First-principles data

At the LAK on r2SCAN geometries level, an O atom (neighbours In at 2.19 Å (which has 5 O), In at 2.19 Å (6 O), In at 2.23 Å (4 O), In at 2.38 Å (6 O); 2.92 Å from the defect) at an O vacancy (charge +1; the missing O was bonded to 4 In; nearest metals In at 1.9 Å, In at 2.1 Å, In at 2.4 Å, In at 2.9 Å and In at 3.7 Å) in non-crystalline In-Zn oxide of metal composition In:Zn = 5:1 (remark: not checked against measurements; a learned potential made the glass; it may ionize in a larger cell; this form is never the stable one in HSE06) shows an isotropic hyperfine interaction constant of the ¹⁷O nucleus of -83.0 MHz, a principal value of A(¹⁷O) with the smallest magnitude of -71.0 MHz, an intermediate-magnitude principal value of the ¹⁷O hyperfine tensor of -72.0 MHz and a principal ¹⁷O hyperfine coupling constant of largest magnitude of -106 MHz. According to HSE06 on r2SCAN geometries, an O atom (neighbours Ga at 1.87 Å (which has 4 O), Ga at 1.89 Å (4 O), Zn at 2.01 Å (3 O); 2.61 Å from the defect) at an O vacancy (charge +1; the missing O was bonded to 4 Zn; nearest metals Zn at 1.8 Å, Zn at 2.4 Å, Zn at 2.5 Å, Zn at 2.5 Å and Ga at 3.2 Å) in non-crystalline Ga-Zn oxide of metal composition Ga:Zn = 1:2 (remark: not checked against measurements; a learned potential made the glass; this form is never the stable one in HSE06) has an isotropic hyperfine interaction constant of the ¹⁷O nucleus of -82.6 MHz, a principal value of A(¹⁷O) with the smallest magnitude of -75.0 MHz, an intermediate-magnitude principal value of the ¹⁷O hyperfine tensor of -75.3 MHz and a principal ¹⁷O hyperfine coupling constant of largest magnitude of -97.5 MHz. According to LAK on r2SCAN geometries, an O atom (neighbours Zn at 1.97 Å (which has 4 O), In at 2.02 Å (5 O), In at 2.11 Å (5 O); H at 1.98 Å; 1.98 Å from the defect) with the most spin in its sphere at interstitial H (charge 0; as H on metal; nearest metals In at 2.1 Å, In at 2.7 Å, In at 2.8 Å, Zn at 3.0 Å and In at 3.4 Å) in amorphous InGaZnO4 of low density (5.53 g/cm³) (remark: a learned potential made the glass; this form is never the stable one in HSE06) has an isotropic hyperfine interaction constant of the ¹⁷O nucleus of -80.0 MHz, a principal value of A(¹⁷O) with the smallest magnitude of -29.0 MHz, an intermediate-magnitude principal value of the ¹⁷O hyperfine tensor of -29.0 MHz and a principal ¹⁷O hyperfine coupling constant of largest magnitude of -183 MHz. At the HSE06 on r2SCAN geometries level, an O atom (neighbours Ga at 1.86 Å (which has 3 O), Ga at 1.87 Å (4 O), Ga at 1.88 Å (4 O); 3.07 Å from the defect) at an O vacancy (charge +1; the missing O was bonded to 2 Ga and 1 Zn; nearest metals Ga at 1.6 Å, Zn at 1.9 Å, Ga at 2.5 Å, Ga at 3.0 Å and In at 3.5 Å) in amorphous InGaZnO_x (In/Ga/Zn molar ratio 1/3/2) (remark: not checked against measurements; a learned potential made the glass; it may ionize in a larger cell; this form is never the stable one in HSE06) shows an isotropic hyperfine interaction constant of the ¹⁷O nucleus of -76.3 MHz, a principal value of A(¹⁷O) with the smallest magnitude of -68.2 MHz, an intermediate-magnitude principal value of the ¹⁷O hyperfine tensor of -68.5 MHz and a principal ¹⁷O hyperfine coupling constant of largest magnitude of -92.3 MHz. According to r2SCAN meta-GGA, an O atom (neighbours Zn at 2.01 Å (which has 4 O), Zn at 2.03 Å (4 O), Zn at 2.03 Å (4 O), Zn at 2.04 Å (4 O); 1.97 Å from the defect) at an O vacancy (charge +1; the missing O was bonded to 4 Zn; nearest metals Zn at 1.8 Å, Zn at 1.9 Å, Zn at 2.0 Å, Zn at 3.0 Å and Zn at 3.3 Å) in amorphous InGaZnO_x (In/Ga/Zn molar ratio 1/1/4) (remark: not checked against measurements; a learned potential made the glass; it may ionize in a larger cell; this form is never the stable one in HSE06) has an isotropic hyperfine interaction constant of the ¹⁷O nucleus of -50.8 MHz, a principal value of A(¹⁷O) with the smallest magnitude of -46.5 MHz, an intermediate-magnitude principal value of the ¹⁷O hyperfine tensor of -46.7 MHz and a principal ¹⁷O hyperfine coupling constant of largest magnitude of -59.2 MHz. According to HSE06 on r2SCAN geometries, an O atom (neighbours Ga at 1.81 Å (which has 4 O), Zn at 1.88 Å (4 O), Ga at 1.88 Å (3 O); 2.51 Å from the defect) at an O vacancy holding one H (charge 0; as H on metal; the missing O was bonded to 2 Ga and 2 Zn; nearest metals Ga at 1.9 Å, Zn at 2.1 Å, Ga at 2.1 Å, Zn at 3.2 Å and Ga at 3.2 Å) in non-crystalline Ga-Zn oxide of metal composition Ga:Zn = 2:1 (remark: not checked against measurements; a learned potential made the glass; this form is never the stable one in HSE06) has an isotropic hyperfine interaction constant of the ¹⁷O nucleus of -21.4 MHz, a principal value of A(¹⁷O) with the smallest magnitude of -14.2 MHz, an intermediate-magnitude principal value of the ¹⁷O hyperfine tensor of -14.6 MHz and a principal ¹⁷O hyperfine coupling constant of largest magnitude of -35.4 MHz. At the LAK on r2SCAN geometries level, an O atom (neighbours Zn at 1.89 Å (which has 2 O), Zn at 1.97 Å (4 O), Zn at 2.00 Å (4 O), Zn at 2.12 Å (4 O); 3.31 Å from the defect) at an O vacancy (charge +1; the missing O was bonded to 4 Zn; nearest metals Zn at 1.7 Å, Zn at 1.9 Å, Zn at 2.1 Å, Zn at 2.5 Å and Zn at 3.4 Å) in non-crystalline Ga-Zn oxide of metal composition Ga:Zn = 1:5 (remark: not checked against measurements; a learned potential made the glass; this form is never the stable one in HSE06) shows an isotropic hyperfine interaction constant of the ¹⁷O nucleus of -38.8 MHz, a principal value of A(¹⁷O) with the smallest magnitude of -24.8 MHz, an intermediate-magnitude principal value of the ¹⁷O hyperfine tensor of -24.9 MHz and a principal ¹⁷O hyperfine coupling constant of largest magnitude of -66.6 MHz. According to HSE06 on r2SCAN geometries, an O atom (neighbours Ga at 1.89 Å (which has 4 O), Zn at 1.96 Å (3 O), Zn at 1.99 Å (4 O), Zn at 2.31 Å (4 O); 3.2 Å from the defect) at an O vacancy (charge +1; the missing O was bonded to 2 Ga and 1 Zn; nearest metals Zn at 1.9 Å, Ga at 2.1 Å, Ga at 2.3 Å, Ga at 3.2 Å and Zn at 3.2 Å) in non-crystalline Ga-Zn oxide of metal composition Ga:Zn = 1:1 (remark: not checked against measurements; a learned potential made the glass; it may ionize in a larger cell; this form is never the stable one in HSE06) has an isotropic hyperfine interaction constant of the ¹⁷O nucleus of -71.6 MHz, a principal value of A(¹⁷O) with the smallest magnitude of -65.6 MHz, an intermediate-magnitude principal value of the ¹⁷O hyperfine tensor of -65.9 MHz and a principal ¹⁷O hyperfine coupling constant of largest magnitude of -83.3 MHz.